Calculated properties

NbTiC [P3m1] / PBEsol (remark: doubtful: it includes the strain energy of another functional's geometry) / heat of formation -0.59 eV per atom
Sm4Co3Ga16 [P4/mmm] / PBE / heat of formation -0.51 eV per atom
CsBa2PCl2 [P-6m2] / SevenNet-l3i5 (machine-learned potential) / heat of formation -1.75 eV per atom
β-carborundum / PBEsol / heat of formation -0.26 eV per atom; vs experiment: formation enthalpy = -65.3 kJ/mol, or -0.338 eV/atom (cubic, beta, 298.15 K)